Computed values

When vacancy-mediated migration of platinum in cubic TaC (space group Fm-3m) (on C's site, paired with a vacancy of C, rich limits set by the pure elements or spontaneous vacancies, ignoring other compounds) is calculated with optB86b-vdW on r2SCAN geometries (remark: the same calculation in r2SCAN missed its lab check; diffusion in real samples may be far faster), the activation energy for diffusion including vacancy formation in the tantalum-rich limit is 3.24 eV and the activation energy for diffusion including vacancy formation in the carbon-rich limit is 3.84 eV.

We ran r2SCAN meta-GGA on nickel vacancy hopping in cubic AlNi (space group Pm-3m) (self-diffusion, rich limits set by the pure elements or spontaneous vacancies, ignoring other compounds) (remark: this method missed its lab check; an upper bound; diffusion in real samples may be far faster) and found that its activation energy for diffusion including vacancy formation in the nickel-rich limit is 3.88 eV and its activation energy for diffusion including vacancy formation in the aluminum-rich limit is 2.82 eV.